r²SCAN+rVV10 with HSE06 band edges predicts that a cubic vanadium nitride (100)/orthorhombic ScAlN2 (100) [wurtzite (11-20)] stack (remark: this method failed a lab check: a barrier's change between two metals on one substrate) has an n-SBH of 1.75 eV and a p-SBH of 2.46 eV.

HSE06 + spin-orbit coupling predicts that Ge/Si on Si0.90625Ge0.09375(001) has a conduction band offset (Si relative to Ge) of -0.450 eV, a valence band offset (Ge relative to Si) of 1.01 eV, a calculated band gap of Ge of 0.504 eV and a calculated band gap of Si of 1.07 eV. Measurements on the interface of Si with Ge find a conduction band offset of 0.24 eV (in size, 298 K, n-Ge on p-Si heterojunction, capacitance-voltage) and a valence band offset of 0.4 eV (Ge's edge is the higher, (111) face, approximate, Ge deposited on Si(111) 7x7, photoemission).

r²SCAN+rVV10 with HSE06 band edges gives Fm-3m Pt(110) on Amm2 KNbO3(010) (remark: this method failed a lab check: a barrier's change between two metals on one substrate) an n-SBH of 0.179 eV and a p-SBH of 3.11 eV.

r²SCAN, for its lowest face gives orthorhombic RhNi2 (Cmcm, orthorhombic) a γ_s of 2.04 J/m2 and a work function Φ of 4.91 eV.

r²SCAN+rVV10 with HSE06 band edges predicts that a cubic molybdenum (110)/tetragonal silver aluminum telluride (110) stack (remark: this method failed a lab check: a barrier's change between two metals on one substrate) has an n-SBH of 0.777 eV and a p-SBH of 1.19 eV.

r²SCAN+rVV10 gives hexagonal Y5Si3 (0001)/tetragonal Mn2Au (110) a work of separation of 2.35 J/m2, a minimum interfacial distance of 2.51 angstrom and a ΔΦ (Y5Si3 relative to Mn2Au) of -1.12 eV.

r²SCAN+rVV10 predicts that hexagonal niobium diselenide (0001)/tetragonal Ba2ZrS4 (001) has a minimum interfacial distance of 3.22 angstrom and an interface dipole Δ of 1.29 eV.

r²SCAN+rVV10 with HSE06 band edges gives MoSTe on PdS2 (remark: this method failed a lab check: barrier for holes) a valence band offset (PdS2 relative to MoSTe) of -1.40 eV.